Simulation summary

SnPO4 [P21/c] by r2SCAN -> net spin moment 0.00 μB per atom
NaV11S2 [No. 123] by r2SCAN -> net spin moment 0.00 μB per atom
Ta2O5 [No. 62] by r2SCAN -> net spin moment 0.00 μB per atom
Sr7Mg5Si8O28 [No. 1] by r2SCAN -> net spin moment 0.00 μB per atom
Hg(HF)F2·H2O [No. 12] by r2SCAN+rVV10 -> net spin moment 0.00 μB per atom
ScTi2Si6 [No. 63] by r2SCAN -> net spin moment 0.00 μB per atom
LaMoN3 [R3c] by r2SCAN -> net spin moment 0.00 μB per atom
GaSI [No. 29] by HSE06+D3 -> net spin moment 0.00 μB per atom
Zn8Hf9N18 [No. 156] by r2SCAN -> net spin moment 0.00 μB per atom
Y2Mg7OsAu8Sn9 [Imm2] by PBEsol -> net spin moment 0.00 μB per atom
BeAl2SnN4 [No. 8] by r2SCAN -> net spin moment 0.00 μB per atom
La2Hf3Nb2N7 [No. 6] by r2SCAN -> net spin moment 0.00 μB per atom
ScTiC [F-43m] by PBEsol -> net spin moment 0.00 μB per atom
FeNi5Ga2 [P4/mmm] by r2SCAN -> net spin moment 0.51 μB per atom
KTa(BO3)2 [No. 205] by r2SCAN -> net spin moment 0.00 μB per atom
Tl2Ba2HfNb2O10 [No. 63] by r2SCAN -> net spin moment 0.00 μB per atom
Ti8P9 [C2/m] by r2SCAN -> net spin moment 0.00 μB per atom
ThGeO4 [No. 141] by HSEsol -> net spin moment 0.00 μB per atom
Sr3P2H4 [No. 33] by r2SCAN+rVV10 -> net spin moment 0.00 μB per atom
NaGeS2 [P2/m] by HSE06 -> net spin moment 0.00 μB per atom
Rb2Mg3Mo6O16 [No. 194] by r2SCAN -> net spin moment 0.00 μB per atom
La23GdO31Cl8F [No. 8] by r2SCAN (remark: the magnetic order is undecided) -> net spin moment 0.12 μB per atom
Ta2VCdP2S2 [R-3m] by r2SCAN -> net spin moment 0.00 μB per atom
BiAlO4 [P2/c] by r2SCAN -> net spin moment 0.00 μB per atom
Rb5NaAl3O3(BO3)3 [No. 1] by r2SCAN -> net spin moment 0.00 μB per atom
Ba6OSe2F6 [P-31m] by r2SCAN -> net spin moment 0.00 μB per atom
Ca3MgSe4 [No. 65] by r2SCAN+rVV10 -> net spin moment 0.00 μB per atom
PtRuP8F24 [No. 5] by HSE06+D3 -> net spin moment 0.00 μB per atom
CsTlTe [Pnma] by r2SCAN -> net spin moment 0.00 μB per atom
Na2TiS3 [No. 12] by r2SCAN+rVV10 -> net spin moment 0.00 μB per atom
HgZn2Be2Te5 [No. 119] by r2SCAN+rVV10 -> net spin moment 0.00 μB per atom
ZnAu2SiTe4 [I-4] by HSE06 -> net spin moment 0.00 μB per atom